First-principles data

Calculations on Ca6HfSe2S6 (space group Fm-3m) with AK13 yield a theoretical bandgap of 3.43 eV.
Calculations on ordered CuIn0.5Ga0.5O2 (space group C2/m) with DFT (PBEsol) yield a VRH shear modulus G of 47.28 GPa, an isotropic Young's modulus in the Voigt–Reuss–Hill (VRH) scheme of 128.2 GPa, a Hill-averaged Poisson ratio of 0.356, a polycrystalline longitudinal sound velocity of 5.774 km s⁻¹ and a transverse acoustic velocity v_T in polycrystalline form of 2.732 km s⁻¹.
With r2SCAN+rVV10, we obtain for MoTe2 (molybdenum(IV) telluride) (space group P-6m2) a theoretical bandgap of 1.10 eV. Measurements on MoTe2 (phase not stated) find a band gap of 1.0 eV (layer-type structure).
With r2SCAN meta-GGA, we obtain for ordered ZnGe0.5Si0.5P2 (space group I-4) a hole effective mass (harmonic mean over directions) of 0.293 mₑ.